r2SCAN run on Ga₂Pt₄Y₃ (C2/m) finished: permittivity at 633 nm (ε1) = -4.7, permittivity at 633 nm (ε2) = 12
r2SCAN run on Al₃Au₅Sr₂ (Ibam) finished: permittivity at 633 nm (ε1) = -14, permittivity at 633 nm (ε2) = 15
r2SCAN run on AlV₂Ta (P4/mmm) finished: permittivity at 633 nm (ε1) = 10, permittivity at 633 nm (ε2) = 27
r2SCAN run on Sr2Au4Zn3Si (P-4m2) finished: permittivity at 633 nm (ε1) = -12, permittivity at 633 nm (ε2) = 22
r2SCAN run on MgSrBa₂ (P4/mmm) finished: permittivity at 633 nm (ε1) = -5.0, permittivity at 633 nm (ε2) = 6.3
r2SCAN run on Ag₄SrP₂ (R3̄m) finished: permittivity at 633 nm (ε1) = 16, permittivity at 633 nm (ε2) = 19
r2SCAN run on AlTi₂C (R3̄m) finished: permittivity at 633 nm (ε1) = 6.8, permittivity at 633 nm (ε2) = 21
r2SCAN run on InZnMg₂Ba (I4mm) finished: permittivity at 633 nm (ε1) = -8.0, permittivity at 633 nm (ε2) = 18
r2SCAN run on In₂Cu₉Sc (R3̄m) finished: permittivity at 633 nm (ε1) = -12, permittivity at 633 nm (ε2) = 20
r2SCAN run on Ca2Mg3Pd2 (C2/m) finished: permittivity at 633 nm (ε1) = -12, permittivity at 633 nm (ε2) = 6.3
r2SCAN run on AuPdBa₃ (Amm2) finished: permittivity at 633 nm (ε1) = -2.7, permittivity at 633 nm (ε2) = 9.0
r2SCAN run on Ca5Ge2Si (I4/mcm) finished: permittivity at 633 nm (ε1) = 15, permittivity at 633 nm (ε2) = 10
r2SCAN run on IrY₆S₅ (C2/m) finished: permittivity at 633 nm (ε1) = -0.62, permittivity at 633 nm (ε2) = 9.5
r2SCAN run on Sc4Sb2AsS (P2/m) finished: permittivity at 633 nm (ε1) = 6.9, permittivity at 633 nm (ε2) = 11
r2SCAN run on In₂RhCaBa (P4/mmm) finished: permittivity at 633 nm (ε1) = 4.9, permittivity at 633 nm (ε2) = 17
r2SCAN run on MgPt5Ga (P4/mmm) finished: permittivity at 633 nm (ε1) = -6.1, permittivity at 633 nm (ε2) = 21